According to PET-OMAD-S (machine-learned potential), IrCd$_{2}$ (Fm$\bar{3}$m, #225) (cell parameters taken from IrIn$_{2}$) (remark: without LO-TO splitting) has a highest Γ-point phonon frequency of 136 cm-1.

At the DFT (r2SCAN) level, half-Heusler HfCoBi shows a calculated smallest direct gap of 1.651 eV.

At the GW (G0W0@r2SCAN) level, TiS$_{2}$ (titanium disulfide) (C2/m, #12) shows a calculated bandgap of 0.83 eV. Measurements on TiS2 (P-3m1) find a band gap of 0.2 eV (approximate, degenerate semiconductor).

According to DFT-PBEsol, RhB$_{2}$ (Pmmn, #59) has a formation energy per atom of -0.14 eV atom⁻¹.